{"formula": "Ga_Al near the a-Al2O3/a-InGaZn4O7 interface", "case": "distance to interface 2 = 5.1 Å, in a-Al2O3, O coordination number 5", "xc": "HISS", "remark": "one site in one model; shallow levels aren't counted", "stable charge state across the a-InGaZn4O7 band gap [e]": 0.00}